Simulation summary

harmonic transition-state theory on rev-vdW-DF2 run on elementary step Si2H6* → SiH3SiH2* + H* on CoSi2(111) (Si termination) with SiCl pre-adsorbed at 5.4 per nm², surface cell area 1.12 nm² (remark: this method missed its lab check on clean surfaces' barriers; an adsorbed state may be short-lived) finished: log10 of the reverse rate constant in s⁻¹ at 300 °C, per site at unit coverages = 1.8
harmonic transition-state theory on optB88-vdW//rev-vdW-DF2 run on reaction Ir(C2H4)(Cp)* → Ir(C2H4)* + (Cp)* on Ir(111) (remark: the same calculation in rev-vdW-DF2 missed its lab check on barriers) finished: log10 of the reverse rate constant in s⁻¹ at 300 °C, per site at unit coverages = 6.3
harmonic transition-state theory on RPBE//rev-vdW-DF2 run on reaction Si2H6* → 2 SiH3* on Si-terminated IrSi(011) (axes b < a < c) precovered with 5.1 F per nm², surface cell area 1.57 nm² (remark: only an estimate, as no saddle converged; further bonds break past the saddle) finished: log10 of the reverse rate constant in s⁻¹ at 300 °C, per site at unit coverages = -9.7
harmonic transition-state theory on RPBE//rev-vdW-DF2 run on transfer of one hydrogen atom from SiH2Cl2* to the surface, leaving SiHCl2*, on NiSi(111) (Ni/Si-terminated, 8.6 preadsorbed CO/nm²), surface cell area 1.16 nm² (remark: the layer rearranges into a higher form than its reference, and a lower one may exist; the surface itself rearranges; the barrier may be too high, as the path starts above the reactants' lowest state) finished: log10 of the reverse rate constant in s⁻¹ at 300 °C, per site at unit coverages = -1.2
harmonic transition-state theory on optB88-vdW//rev-vdW-DF2 run on surface reaction between adsorbed Ru(acac)2 and O yielding Ru(acac)* and CH3C(O)2CHC(CH3)O* at Ru(10-11), acac: acetylacetonate (remark: the same calculation in rev-vdW-DF2 missed its lab check on barriers; close to its periodic image, so may depend on the cell's size; the path may rise further; a much lower path may exist; only an estimate, as no saddle converged) finished: log10 of the reverse rate constant in s⁻¹ at 300 °C, per site at unit coverages = -3.9
harmonic transition-state theory on RPBE//rev-vdW-DF2 run on H2O2* → OOH* + H* on Rh(111) precovered with 11.9 O/nm², surface cell area 1.01 nm² (remark: the layer rearranges into a higher form than its reference, and a lower one may exist; an adsorbed state may be short-lived) finished: log10 of the reverse rate constant in s⁻¹ at 300 °C, per site at unit coverages = 12.6
harmonic transition-state theory on r²SCAN+rVV10//rev-vdW-DF2 run on reaction MoCp2Cl2* → MoCp2Cl* + Cl* on Mo(110) (remark: the same calculation in rev-vdW-DF2 missed its lab check on barriers; an adsorbate's ring lies on the surface, and has nearly left its metal; it probably has a faster way to split; further bonds break past the saddle) finished: log10 of the reverse rate constant in s⁻¹ at 300 °C, per site at unit coverages = -19.8
harmonic transition-state theory on r²SCAN+rVV10//rev-vdW-DF2 run on transfer of one chlorine atom from NiCl2* to the surface, leaving NiCl*, on NiAl(110) (Al/Ni-terminated, 3.2 preadsorbed CH3CH(CH2)CH3/nm²), surface cell area 0.94 nm² (remark: the same calculation in rev-vdW-DF2 missed its lab check on clean surfaces' barriers) finished: log10 of the reverse rate constant in s⁻¹ at 300 °C, per site at unit coverages = 6.8
harmonic transition-state theory on optB88-vdW//rev-vdW-DF2 run on the reaction Hf(MeCp)2(NH)* → Hf(MeCp)(NH)* + (MeCp)* on Hf/N-terminated HfN(100) (remark: the same calculation in rev-vdW-DF2 missed its lab check on barriers) finished: log10 of the reverse rate constant in s⁻¹ at 300 °C, per site at unit coverages = 8.8